Simulation summary

HISS gives a two-dimensional crystal of Ti2MnTe6 (remark: doubtful: this k-mesh is coarse for a metal) a WF of 4.87 eV.
r²SCAN+SOC predicts that the tetragonal ZrTa2WC4 (100) surface (space group I-4m2) (6.7 Å slab) has a WF of 3.30 eV.
r²SCAN+rVV10 gives the rhombohedral SrLaTeSe (11-20) surface (space group R3m) (6.6 Å slab) a WF of 2.52 eV.
r²SCAN predicts that the tetragonal IrCo2Pt (100) surface (space group P4/nmm) (5.6 Å slab) has a WF of 5.08 eV.
r²SCAN gives the hexagonal Pd2Bi (10-10) surface (space group P-62m) (13.3 Å slab) a WF of 4.37 eV.
r²SCAN predicts that the (11-20) surface of Ti2SnN (space group R3m) (4.6 Å film) has a WF of 3.44 eV.
GGA-PBEsol predicts that the (110) surface of ScVFe2 (space group P4/mmm) (8.2 Å film) has a WF of 4.11 eV.
HSE predicts that the AlB2-type VB2 (10-11) surface (11.7 Å slab) has a WF of 4.50 eV. In the lab, VB2 (P6/mmm) shows a work function of 3.88 eV (probably effective work function, type uncertain, thermionic emission).
r²SCAN predicts that the tetragonal Sc2Ti2Sn2O (100) surface (space group I4/mmm) (8.2 Å slab) has a WF of 3.66 eV.
r²SCAN predicts that the (001) surface of CrRh2Te4 (space group C2/m) (17.8 Å film) has a WF of 4.88 eV.
GGA-PBEsol gives a (11-20) film of Zr2WVC4 (about 8 Å thick) a WF of 3.67 eV.
optPBE-vdW predicts that the hexagonal InSn (11-20) surface (space group P-6m2) (14.6 Å slab) (remark: doubtful: the cells may differ in a second way, such as a distortion that only some of them made, so their differences needn't come from the stated change) has a WF of 4.19 eV.